We ran HSE06 on a calcium atom occupying a tin lattice site (Ca_Sn) in tetragonal SnS2 (I4_1/amd, #141) (1/8 substitution) (remark: doubtful: it includes the strain energy of another functional's geometry) and found that its energy of substitution is 0.18 eV.

We ran PBEsol on a tungsten atom occupying a zinc lattice site (W_Zn) (site 2 of 2) in α-Zn3V2O8 (1/6 substitution) (remark: doubtful) and found that its energy of substitution is 1.65 eV.

We ran r²SCAN on an aluminum atom occupying a zinc lattice site (Al_Zn) in tetragonal Y2Ni3ZnGe4 (P-4m2, #115) (1/4 substitution) and found that its energy of substitution is -0.27 eV.

We ran N12 on an antimony atom occupying a selenium lattice site (Sb_Se) in 1T-VSe2 (1/18 substitution) (remark: doubtful: it includes the strain energy of another functional's geometry) and found that its energy of substitution is 0.81 eV.

We ran r²SCAN on Ga substituting for Cd in MgCdZn2O4 (I-4) (1 in 5) (remark: doubtful) and found that its energy of substitution is -1.35 eV.

When a zirconium atom occupying a tungsten lattice site (Zr_W) (site 2 of 2) in triclinic HfW3C4 (P-1, #2) (1/12 substitution) is calculated with r²SCAN+SOC (remark: doubtful: it includes the strain energy of another functional's geometry), the energy of substitution is -3.13 eV.

We ran r²SCAN on a beryllium atom occupying a silicon lattice site (Be_Si) (site 2 of 2) in orthorhombic SiO2 (Ibam, #72) (1/12 substitution) and found that its energy of substitution is 6.70 eV.

We ran PBEsol on a calcium atom occupying a magnesium lattice site (Ca_Mg) in pyrite-type MgO2 (1/16 substitution) and found that its energy of substitution is -0.32 eV.

We ran r²SCAN on a copper atom occupying an iron lattice site (Cu_Fe) (site 1 of 2) in orthorhombic Fe3O4 (Amm2, #38) (1/18 substitution) (remark: doubtful: the cells may differ in a second way, such as a distortion that only some of them made, so their differences needn't come from the stated change) and found that its energy of substitution is 1.47 eV.

When Sb substituting for P in Al7PAs6 (Cm) (1 in 5) is calculated with r²SCAN, the energy of substitution is 1.18 eV.

When a lanthanum atom occupying a hafnium lattice site (La_Hf) in cubic HfV2O7 (Pa-3, #205) (1/4 substitution) is calculated with r²SCAN+D3(BJ)-ATM, the energy of substitution is 3.18 eV.

When Mn substituting for Ta in TaPtZn2 (P4mm) (1 in 8) is calculated with r²SCAN+rVV10, the energy of substitution is 0.42 eV.

We ran HSE06 on an aluminum atom occupying a zinc lattice site (Al_Zn) in tetragonal Ba4AgZn (P4/mmm, #123) (1/4 substitution) and found that its energy of substitution is 0.01 eV.

When a palladium atom occupying a zinc lattice site (Pd_Zn) in stannite-type Cu2ZnSnS4 (1/4 substitution) is calculated with r²SCAN+rVV10, the energy of substitution is 1.93 eV.

When Zn substituting for In in AuAg3In (R3m) (1 in 7) is calculated with PBEsol (remark: doubtful), the energy of substitution is -0.37 eV.

When a nitrogen atom occupying an oxygen lattice site (N_O) (next to 3 Lu) in hexagonal Y2LuScO6 (P-6m2, #187) (1/18 substitution) is calculated with r²SCAN, the energy of substitution is 5.35 eV.

We ran HSE06 on a magnesium atom occupying a silicon lattice site (Mg_Si) in tetragonal Pt2Si (I4/mmm, #139) (1/8 substitution) (remark: doubtful: it includes the strain energy of another functional's geometry) and found that its energy of substitution is 0.47 eV.

When a tellurium atom occupying a selenium lattice site (Te_Se) (site 1 of 6) in a sheet of WMo4S4Se6 (1/12 substitution) is calculated with MACE-MPA-0 (machine-learned potential), the energy of substitution is 0.60 eV.

We ran r²SCAN on Al substituting for Ga in CaPd2Ga3 (P6/mmm) (1 in 18) and found that its energy of substitution is -0.23 eV.

We ran HSE06 on As substituting for Te (site 2 of 2) in Cu2CdSnSTe3 (Cm) (1 in 12) (remark: doubtful: it includes the strain energy of another functional's geometry) and found that its energy of substitution is 1.22 eV.

When a lithium atom occupying a zinc lattice site (Li_Zn) in hexagonal LaZnSi (P6_3/mmc, #194) (1/12 substitution) is calculated with SG4 (remark: doubtful: it includes the strain energy of another functional's geometry), the energy of substitution is 0.67 eV.

When an aluminum atom occupying a gallium lattice site (Al_Ga) (10-fold site) in rhombohedral Mg6Ga5N (R-3c, #167) (1/10 substitution) is calculated with WC (remark: doubtful: it includes the strain energy of another functional's geometry), the energy of substitution is 0.40 eV.

We ran HSE06 on an iodine atom occupying a bromine lattice site (I_Br) (site 2 of 2) in rhombohedral Tl2InBiBr6 (R3, #146) (1/18 substitution) (remark: doubtful: it includes the strain energy of another functional's geometry) and found that its energy of substitution is 0.41 eV.

When a boron atom occupying a silicon lattice site (B_Si) in monoclinic La2SiO5 (1/4 substitution) is calculated with r²SCAN+D3(BJ)-ATM, the energy of substitution is 4.03 eV.